Computed values

Within r²SCAN, LaZn3Ge2 (C2/m) is found to have a Zn–Ge nearest-neighbor distance of 2.54 Å and a La–Ge nearest-neighbor distance of 3.12 Å. Within r²SCAN, CoNi2Rh (Pmm2) is found to have a Co–Ni nearest-neighbor distance of 2.42 Å, a shortest Ni–Ni bond length of 2.49 Å and a Ni–Rh nearest-neighbor distance of 2.56 Å. YPd7Ge2 (I4/mmm) was studied in r²SCAN, where its Pd–Ge nearest-neighbor distance equals 2.48 Å and its Y–Pd nearest-neighbor distance equals 2.87 Å. La2Rh2Al3 (C2/m) was studied in r²SCAN, where its Rh–Al nearest-neighbor distance equals 2.57 Å and its La–Rh nearest-neighbor distance equals 2.90 Å. Within r²SCAN+rVV10, Cs4Ce3YSe8 (R-3m) is found to have an Y–Se nearest-neighbor distance of 2.92 Å, a Ce–Se nearest-neighbor distance of 2.98 Å and a Cs–Se nearest-neighbor distance of 3.58 Å. Within r²SCAN, Pt2SnSb3 (Pm) is found to have a Pt–Sb nearest-neighbor distance of 2.65 Å and a Pt–Sn nearest-neighbor distance of 2.68 Å. TlAgHfSe2S (P21/m) was studied in r²SCAN+rVV10, where its Ag–Se nearest-neighbor distance equals 2.58 Å, its Hf–S nearest-neighbor distance equals 2.58 Å, its Hf–Se nearest-neighbor distance equals 2.65 Å and its Tl–S nearest-neighbor distance equals 3.25 Å. Within r²SCAN+rVV10, C24H34O14 (P-1) is found to have a H–O nearest-neighbor distance of 0.97 Å, a C–H nearest-neighbor distance of 1.09 Å, a C–O nearest-neighbor distance of 1.22 Å and a shortest C–C bond length of 1.40 Å.